- reaction Ir(acac)3* + H* → Ir(acac)2* + Hacac* on Ir(211) precovered with 5.5 H per nm², 1.82 nm² cell, Hacac: acetylacetone (enol), acac: acetylacetonate: harmonic transition-state theory on rev-vdW-DF2 (remark: this method missed its lab check on clean surfaces' barriers; the barrier may be too high, as the path starts above the reactants' lowest state; the path may rise further; only an estimate, as no saddle converged; may be too fast, as any rise to the separated fragments isn't counted) base-10 logarithm of the per-site forward rate constant in s⁻¹ at 200 °C and unit coverages -12.1, base-10 logarithm of the per-site forward rate constant in s⁻¹ at 300 °C and unit coverages -8.0, base-10 logarithm of the per-site forward rate constant in s⁻¹ at 400 °C and unit coverages -5.1
- OH-terminated α-cristobalite SiO<sub>2</sub>(101) with 4.9 OH nm⁻² as single silanols, reaction O-SiH2(SiH3)* + H2O → O-SiH2(OH)* + SiH4 (co-reactant's ligand exchange; following O-H* + Si3H8 → O-SiH2(SiH3)* + SiH4; the grafted Si is bonded to one O of the surface), cell area 1.63 nm²: transition-state theory on HSE06-D3(BJ)//r²SCAN+rVV10 with a CCSD(T) cluster correction (remark: r2SCAN+rVV10 missed its lab check on barriers) common logarithm of the reaction rate in s⁻¹ per open site under 1 Torr of reactant gas at 100 °C -13.0, common logarithm of the reaction rate in s⁻¹ per open site under 1 Torr of reactant gas at 200 °C -10.1, common logarithm of the reaction rate in s⁻¹ per open site under 1 Torr of reactant gas at 300 °C -8.1, common logarithm of the reaction rate in s⁻¹ per open site under 1 Torr of reactant gas at 400 °C -6.8, log10 of the rate constant (s⁻¹) for reaction from the adsorbed state at 100 °C -10.9, log10 of the rate constant (s⁻¹) for reaction from the adsorbed state at 200 °C -6.2